formula; case; functional; remark; lower limit of the common logarithm of the Cu(111)-to-HfO₂ uptake-rate ratio at 350 °C; upper limit of the log10 uptake-rate ratio Cu(111)/HfO₂ at 350 °C
clean copper (111) versus OH-terminated amorphous HfO₂ (6.7 OH/nm²); "initial uptake of tetrakis(tert-butoxo)hafnium after the inhibitor pyridine (100 Pa; a layer with a one-molecule gap in each cell wherever it stays), precursor pressure of 10 Pa"; transition-state theory on r2SCAN+rVV10 (no better than guessing on published processes); "this method missed its lab check on sticking probabilities; first steps on ideal surfaces, not a film's selectivity; one patch of a glass that a learned potential made; the limits are for a further step that takes 1 s or no time; this approach missed its lab check on selectivity; uptake on Cu(111) is rough"; -3.9; -0.2